{"compound": "Sr2SH2", "space_group": "P-3m1, No. 164", "system": "sheared by +4.5% between the [1-100] and [0001] axes", "method": "DFT (PBEsol)", "median energy of the optical transitions [eV]": 6.341, "energy relative to the unstrained cell [meV/atom]": 4.161, "shear stress [GPa]": 1.452}
{"compound": "LaCuS2", "space_group": "P63/mmc", "method": "r2SCAN meta-GGA", "median energy of the optical transitions [eV]": 5.859}
{"compound": "alpha-tungstic oxide", "space_group": "P4/ncc, No. 130", "system": "-0.75% uniaxial deformation along [001]", "method": "r2SCAN meta-GGA", "median energy of the optical transitions [eV]": 5.094, "energy relative to the unstrained cell [meV/atom]": 0.521, "uniaxial stress, positive in tension [GPa]": -1.379}
{"compound": "alpha-tellurium dioxide", "space_group": "P4_12_12, No. 92", "system": "(001) in-plane biaxial strain of +3%, no out-of-plane cell relaxation", "method": "HSE06+BSE", "median energy of the optical transitions [eV]": 5.607}
{"compound": "K2BeF4", "space_group": "I-42m, No. 121", "method": "DFT (PBEsol)", "median energy of the optical transitions [eV]": 17.38}
{"compound": "hafnium germanate", "space_group": "Cmmm, No. 65", "system": "(100)-plane biaxial strain: -2.4%", "method": "r2SCAN meta-GGA", "median energy of the optical transitions [eV]": 10.65, "energy relative to the unstrained cell [meV/atom]": 23.65, "mean in-plane stress, positive in tension [GPa]": -14.88}
{"compound": "calcium arsenide", "space_group": "P6_3/mmc, No. 194", "method": "mBJ", "median energy of the optical transitions [eV]": 4.543}
{"compound": "digallium triselenide", "space_group": "Pnma, No. 62", "method": "rev-vdW-DF2", "median energy of the optical transitions [eV]": 4.464}